TiTl4S4 (P-1) by r²SCAN+rVV10 → theoretical band gap 2.26 eV
Ti2K2O5 (C2/m) by HSE06 hybrid DFT → theoretical band gap 5.04 eV
HgPO2F2 (P-1) by HSE06 hybrid DFT → theoretical band gap 4.27 eV
Zr3N2Te2I2 (C2/m) by r²SCAN+rVV10 → theoretical band gap 0.00 eV
In2Cu (Cmce) by r2SCAN meta-GGA → theoretical band gap 0.00 eV
Zn2CaAs2 (P-3m1) by HSE06 hybrid DFT → theoretical band gap 1.23 eV
AuRbH2 (P6_3/mmc) by GGA-PBEsol → theoretical band gap 2.77 eV
Pb2BaP2 (P6_3/mmc) by HSE06 hybrid DFT → theoretical band gap 0.48 eV
La3O4Br (P4/mmm) by HSE06 hybrid DFT → theoretical band gap 3.92 eV
LiGeBS4 (I-4) by DD-r²SCANH with spin-orbit coupling → theoretical band gap 3.96 eV
ZnCs2SiTe4 (I-42m) by HSE06 hybrid DFT → theoretical band gap 1.90 eV
Ba3I5Cl (Amm2) by HSE06 hybrid DFT → theoretical band gap 3.94 eV
Cs4N6O3C3 (Pm) by r²SCAN+rVV10 → theoretical band gap 4.48 eV
GeI3F (R3m) by HSE06 hybrid DFT → theoretical band gap 2.63 eV
α-KBH4 (F-43m) by HSE06 hybrid DFT → theoretical band gap 7.43 eV
Zr7Sb (P-6m2) by r²SCAN+rVV10 → theoretical band gap 0.00 eV
GaDyO3 (P6_3cm) by HSE06 hybrid DFT (remark: 4f levels left out) → theoretical band gap 4.69 eV
ordered Mg0.5Hg0.5Se (I-42d) by HSE06 hybrid DFT → theoretical band gap 1.69 eV
K2TlSbO3 (R3) by r²SCAN+rVV10 → theoretical band gap 2.02 eV
Ni2Mg2Ca (I4/mmm) by r2SCAN meta-GGA → theoretical band gap 0.00 eV
Mn2CaAs2 (P-3m1) by HSE06 hybrid DFT → theoretical band gap 1.00 eV
ScKTe2 (R-3m) by DD-r²SCANH with spin-orbit coupling → theoretical band gap 1.59 eV
WSrBa2O6 (C2/m) by HSE06 hybrid DFT → theoretical band gap 4.32 eV
Al3Zn2Sb3Se2 (R3m) by HSE06 hybrid DFT → theoretical band gap 0.89 eV
SnIrRh2 (I4/mmm) by r2SCAN meta-GGA → theoretical band gap 0.00 eV
SbSI (C2/m) by G0W0 with spin-orbit coupling → theoretical band gap 1.99 eV [experimental value: SbSI (phase not stated): optical gap = 1.79 eV (indirect forbidden gap, powdered single crystals, diffuse reflectance)]
NbNaN2 (I-42d) by HSE06 hybrid DFT → theoretical band gap 3.44 eV
UCa3O6 (R-3) by r2SCAN meta-GGA → theoretical band gap 2.51 eV
TeSe (P3221) by an optimally tuned hybrid with spin-orbit coupling → theoretical band gap 0.93 eV [experimental value: Se0.5Te0.5 (alloy, P3121): optical gap = 0.75 eV (approximate, nominal composition, optical absorption)]
Bi2Sr2IBr (P4mm) by rev-vdW-DF2 → theoretical band gap 0.00 eV
InAc3N (Pm-3m) by GGA-PBEsol → theoretical band gap 0.00 eV
CaSeBr (P2_1/c) by HSE06 hybrid DFT → theoretical band gap 1.51 eV